Simulation summary

Q: What does DFT (r2SCAN) give for beta-DyAl3 in R-3m?
A: The D_calc is 5.31 g/cm³, the E_hull (compound itself excluded from the hull) is 11 meV/atom and the density of states at the Fermi level is 0.28 per eV per atom.
When DyAl3 (phase not stated) is measured, the density is 5.267 g/cm³ (X-ray density).

Q: What does DFT (r2SCAN) give for Ti5(CN2)N5 in P4/mmm?
A: The D_calc is 4.38 g/cm³, the E_hull (compound itself excluded from the hull) is 58 meV/atom, the crystal binding energy relative to isolated atoms is 6.40 eV per atom and the density of states at the Fermi level is 0.23 per eV per atom.